Computed values

WRh5 (P-62m, No. 189), neutral V_Rh defect (next to 9 Rh and 3 W), 36-atom cell, W-rich by DFT-r2SCAN => formation energy 1.44 eV
TiTaIr2 (P4/mmm, No. 123) by HISS => calculated band gap 0.00 eV
β-WP2, Na_W defect, 1 in 12 by DFT-r2SCAN => substitution energy 2.86 eV
IrInO4 (I41md) by MACE-MPA-0 (machine-learned potential) => shear modulus (Hill average) 56.82 GPa, Young's modulus (Hill average) 154.3 GPa, elastic constant C11 327.3 GPa, elastic constant C12 52.52 GPa, elastic constant C13 139.2 GPa, elastic constant C33 324.4 GPa